compound; system; functional; remark; passivation reaction energy (negative if exothermic) exchanging atoms with hcp Zn and fcc Al (Fermi level at mid-gap of Al0.25Ga0.75N) [eV]
Zn_Al substitutional at a three-N-backed Al dangling-bond site near a Si3N4/polar-face Al0.25Ga0.75N interface; 0.7 Å into the Al0.25Ga0.75N from interface 1, the metal face, (0001), of Al0.25Ga0.75N against Si3N4; HISS; "one site in one model; a hybrid's energy for a metal is a doubtful reference; not checked against measurements"; 2.06